DFT results

formula & symmetry & system & functional & remark & result \\
\hline
(11$\bar{2}$0) Zr$_3$MoAl$_2$N$_2$ surface & P3m1 & slab thickness = 4.8 Å & DFT (PBEsol) & - & DOS near E$_F$ (about ±0.2 eV) 0.625 states/eV per atom \\
ScPd$_5$Ag$_2$ & I4/mmm & - & DFT (PBEsol) & - & heat of formation -0.5 eV/atom \\
AgSnBi & F$\bar{4}$3m & - & PET-OMAD-S (machine-learned potential) & - & heat of formation 0.0 eV/atom \\
xenotime holmium phosphate & - & - & r2SCAN meta-GGA & - & highest spin moment of any atom 3.894 μB \\
Hf$_4$Ir$_4$Co$_4$ZnIn$_3$ & P$\bar{4}$3m & - & DFT (PBEsol) & - & DOS near E$_F$ (about ±0.4 eV) 0.450 states/eV per atom; degree of spin polarisation around E$_F$ 26.68 %; highest spin moment of any atom 0.819 μB \\
Mg$_6$PtGa$_2$ & P$\bar{6}$2m & - & r2SCAN meta-GGA & doubtful & DOS near E$_F$ (about ±0.2 eV) 0.321 states/eV per atom \\
MgCd4S3Te2 & I-4m2 & (100) surface, 6.5 Å film & HSE12s & - & ionisation energy 5.8 eV \\
Zr$_3$GeO$_8$ & I$\bar{4}$2m & Cu incorporated on the Zr sublattice ($\mathrm{Cu_{Zr}}$) (4-fold site), 1/12 substitution & r2SCAN meta-GGA & doubtful: the cell isn't fully relaxed & energy of substitution 12.1 eV \\
Pt$_3$Ag & I4/mmm & Mg incorporated on the Ag sublattice ($\mathrm{Mg_{Ag}}$), 1/8 substitution & BEEF-vdW & - & DOS near E$_F$ (about ±0.4 eV) 1.107 states/eV per atom \\
antifluorite magnesium germanide & - & Cl incorporated on the Ge sublattice ($\mathrm{Cl_{Ge}}$), 1/16 substitution & DFT (PBEsol) & - & energy of substitution 0.3 eV \\
(0001) Fe$_2$Ir$_3$ surface & R$\bar{3}$m & slab thickness = 10.6 Å & PBEsol+DMFT & - & long-time d-shell moment in the paramagnet (maximum over sites) 2.001 μB; max. d-shell μ$_{inst}$ 2.503 μB \\
ordered Hf$_{1.5}$Zr$_{0.5}$N & C2/m & - & DFT (PBEsol) & - & DOS near E$_F$ (about ±0.4 eV) 0.700 states/eV per atom \\
ordered Cs$_{0.4}$Li$_{0.6}$I & C2/m & Te incorporated on the I sublattice ($\mathrm{Te_{I}}$) (3-fold site), 10% Te doping & HSE12 & - & theoretical largest energy gap near the Fermi level 2.663 eV; theoretical electronic gap between occupied and empty levels 1.949 eV; net μ$_{spin}$ per cell 1 μB; highest spin moment of any atom 0.579 μB \\
Cs3H2F & I4/mmm & (100) surface, 8.7 Å film & r2SCAN meta-GGA & - & ionisation energy 3.0 eV \\
Co2Ni & - & (001) film, about 10 Å thick ({100} on the underlying cubic axes), with Ru for the outermost Co & r2SCAN meta-GGA & - & work function φ 4.9 eV \\
Ba$_2$LaRu$_6$Sb$_6$ & Fmmm & - & PET-OMAD-S (machine-learned potential) & - & heat of formation -0.4 eV/atom \\
HfV$_2$B$_6$ & P$\bar{3}$1m & Ga incorporated on the B sublattice ($\mathrm{Ga_{B}}$), 1/18 substitution & DFT (PBEsol) & - & energy of substitution 4.0 eV \\
Au$_4$Ag$_3$Bi & Pmma & Cd incorporated on the Au sublattice ($\mathrm{Cd_{Au}}$) (site 1 of 2), 1/16 substitution & r2SCAN meta-GGA & - & unit cell dimension a 9.490 Å; lattice constant b 6.305 Å; c 5.132 Å; average distance from the dopant site to its 12 nearest neighbors 3.018 Å; per-atom volume change ΔV/V$_0$ 1.150 % \\
CrRh$_3$ & Pm$\bar{3}$m & - & OFR2 & - & DOS near E$_F$ (about ±0.4 eV) 1.069 states/eV per atom; degree of spin polarisation around E$_F$ 25.51 %; highest spin moment of any atom 2.290 μB \\
Ag$_3$AuGa$_3$ & Amm2 & - & MACE-MPA-0 (machine-learned potential) & - & cell volume per atom 18 Å³/atom \\
FePd$_2$O$_6$ & P$\bar{3}$1m & - & rVV10 & - & net magnetization 0.2 μB/atom \\
PdSiSe$_3$ & C2/m & - & rev-vdW-DF2 & - & cell volume per atom 24 Å³/atom \\
(110) NbV$_4$W$_5$ surface & P4/mmm & slab thickness = 8.7 Å & HSEsol & - & theoretical energy gap 0.0 eV \\
aluminum chloride & R$\bar{3}$ & 2D sheet, 2L & HSE06+D3 & - & mean distance to the closest neighbouring atom 2.319 Å; geometric thickness (center to center of the outermost atoms) 8.669 Å; mean interlayer spacing ⟨d⟩ 6.021 Å \\